the product complex of the gas-phase ligand exchange SnH(CH3)3 + AlH3 → SnH2(CH3)2 + AlH2(CH3), singlet by ωB97X-D3(BJ) -> d(Al–C) for the bond formed by the reaction 1.96 Å, Al-C MBO (bond formed on reaction) 1.06
transition state of the gas-phase ligand exchange Ir(EtCp)(cod) + AlH3 → IrH(cod) + AlH2(EtCp), singlet path, step 1 of 2; cod: 1,5-cyclooctadiene by ωB97X-D3(BJ) -> d(Al–C) for the bond formed by the reaction 2.29 Å, Al-C MBO (bond formed on reaction) 0.42
saddle point for the gas-phase Al(CH<sub>3</sub>O)(CH<sub>3</sub>)<sub>2</sub> + CH<sub>3</sub>OH → Al(CH<sub>3</sub>O)<sub>2</sub>(CH<sub>3</sub>) + CH<sub>4</sub> protonolysis reaction, singlet-state reaction by ωB97X-D3(BJ) -> d(Al–C) of the breaking bond 2.13 Å, Mayer bond order of the breaking Al–C bond 0.67, d(H–O) of the breaking bond 1.19 Å, Mayer bond order of the breaking H–O bond 0.46, bond-forming Al···O distance 1.86 Å, Al–O Mayer bond order (forming bond) 0.66